one Rh adatom on F/TiN(111) (θ_F = 1 ML, F on the sites of the next N layer), adsorbate–surface reactions permitted / r2SCAN+rVV10 (remark: this method missed its lab check; it reacts with the surface, and a lower structure may well be missing; an idealized termination) / binding energy relative to the free atom (positive = bound): 2.38 eV
a single Ru adatom on Si(110), with one H on each top Si atom, including any reaction with the surface / r2SCAN+rVV10 (remark: this method missed its lab check; it reacts with the surface, and a lower structure may well be missing) / binding energy relative to the free atom (positive = bound): 4.48 eV
single Cu adatom on α-cristobalite SiO2(101) with 4.9 Si-H per nm², unreacted adsorbed state / HSE06+D3(BJ)//r2SCAN+rVV10 (remark: the same calculation in r2SCAN+rVV10 missed its lab check) / binding energy relative to the free atom (positive = bound): 0.15 eV
a single Mo adatom on bare α-Al2O3(0001), unreacted with the surface / r2SCAN+rVV10 (remark: this method missed its lab check) / binding energy relative to the free atom (positive = bound): 1.28 eV